Calculated properties

The (010) surface of ZrGa2 [Cmmm] (19.5 Å film) was studied in vdW-DF-C09, where its electron work function equals 3.8 eV.
A (110) film of RuIrSi2 (about 15 Å thick, with Co for the outermost Ru) was studied in GGA-PBEsol, where its electron work function equals 4.9 eV.
Within PBE+D3(BJ), a two-dimensional (2D) nanosheet of MoSe4Ta [No. 12] (1L) is found to have an electron work function of 5.4 eV.
A film, in (001) orientation, of Si (approx. thickness 10 Å, In instead of the outermost Si) was studied in LDA, where its electron work function equals 4.2 eV.